Calculated properties

Compound, Functional, Remark, Result
"rhombohedral MoS2 (0001) with a cubic SrF2 (110) overlayer, lattice match 2", r²SCAN+rVV10, -, interface separation energy 0.303 J m-2; shortest nearest-neighbor distance across the interface 3.14 Å; interface dipole (ID) -0.312 eV
Fm-3m CaSe(100) on Fm-3m PbSe(100), r²SCAN+rVV10, -, interface separation energy 0.933 J m-2; shortest nearest-neighbor distance across the interface 2.95 Å; interface dipole (ID) -0.480 eV
fluorite CaF2 (111) with a body-centered tetragonal In (101) overlayer, r²SCAN+rVV10, -, shortest nearest-neighbor distance across the interface 2.88 Å; interface dipole (ID) 0.409 eV
cubic TiN (100) contact to cubic RbCaF3 (100), r²SCAN+rVV10 with HSE06 band edges, this method failed a lab check: a barrier's change between two metals on one substrate, φBn 1.31 eV; φBp 7.41 eV
cubic BaZrO3 (100)/monoclinic Ga2O3 (100) junction, r²SCAN+rVV10 with HSE06 band edges, -, valence band offset (BaZrO3 relative to Ga2O3) 0.241 eV; conduction band offset (BaZrO3 relative to Ga2O3) 0.752 eV
hexagonal NbN (10-10) contact to cubic KTaO3 (100), r²SCAN+rVV10 with HSE06 band edges, this method failed a lab check: a barrier's change between two metals on one substrate, φBn -0.200 eV; φBp 3.63 eV
cubic Pd16S7 (110) with a fcc Au (111) overlayer, r²SCAN+rVV10, -, shortest nearest-neighbor distance across the interface 2.58 Å
cubic VN (100) with a cubic TiN (100) overlayer, r²SCAN+rVV10, -, interface separation energy 3.04 J m-2; shortest nearest-neighbor distance across the interface 2.03 Å; contact potential difference Φ(TiN) − Φ(VN) -0.969 eV
SnSe (100) [Pnma] with a tetragonal LaOF (101) overlayer, r²SCAN+rVV10, -, interface separation energy 0.468 J m-2; shortest nearest-neighbor distance across the interface 2.24 Å; interface dipole (ID) -0.882 eV
"Fm-3m Pt(111) on Pnma YAlO3(110), fit 3", r²SCAN+rVV10, this method failed a lab check: work of separation, interface separation energy 1.33 J m-2
hexagonal ZnO (10-10) with an orthorhombic Pd7Se4 (110) overlayer, r²SCAN+rVV10, this method failed a lab check: work of separation, interface separation energy 1.32 J m-2
trigonal SnS2 (0001) with a hexagonal MoS2 (0001) overlayer, r²SCAN+rVV10, -, interface separation energy 0.268 J m-2; shortest nearest-neighbor distance across the interface 3.41 Å; interface dipole (ID) 0.0444 eV